Relaxed structures from a DFT study of a free-standing 1.24 nm thick (010) film of TiSi2 (Fddd); with a the shortest axis and c the longest, 18 atomic layers, both faces Si-terminated and cut 0.72 Å above the next Ti layer, with 4.9 Cl atoms/nm² adsorbed in an ordered layer on the top face

They can include metastable forms, forms that only their symmetry keeps from distorting, and reference structures, such as a clean host or a free molecule. Many lattices were held, and may come from another functional.

A film (1 Cl, 12 Si and 6 Ti atoms), relaxed in PBEsol:
19
Lattice="4.7813 0 0 2.3906 4.2622 0 0 0 26.7" pbc="T T F"
Si 4.963 3.956 7.75
Ti 3.489 2.019 8.323
Si 2.405 4.215 8.949
Si 5.885 2.111 9.464
Ti 4.705 4.234 10.364
Si 3.526 2.09 11.023
Si 7.109 4.232 11.631
Ti 5.909 2.106 12.3
Si 4.719 4.238 13.065
Si 3.525 2.108 13.689
Ti 7.105 4.235 14.423
Si 5.913 2.097 15.08
Si 4.734 4.231 15.704
Ti 3.53 2.117 16.484
Si 7.106 4.229 17.146
Si 1.231 2.133 17.685
Ti 4.689 4.212 18.483
Si 4.23 1.535 19.071
Cl 4.093 3.373 20.609

A film (1 Cl, 12 Si and 6 Ti atoms), relaxed in r2SCAN:
19
Lattice="4.7813 0 0 2.3906 4.2622 0 0 0 26.7" pbc="T T F"
Si 5.035 3.899 7.697
Ti 3.479 2.011 8.289
Si 2.399 4.218 8.938
Si 5.867 2.116 9.43
Ti 4.695 4.242 10.327
Si 3.521 2.095 11.023
Si 7.1 4.236 11.601
Ti 5.9 2.112 12.29
Si 4.708 4.244 13.066
Si 3.514 2.111 13.677
Ti 7.093 4.24 14.432
Si 5.899 2.102 15.102
Si 4.718 4.237 15.703
Ti 3.517 2.121 16.496
Si 7.085 4.225 17.174
Si 1.216 2.148 17.677
Ti 4.669 4.225 18.539
Si 4.299 1.493 19.092
Cl 4.151 3.398 20.69
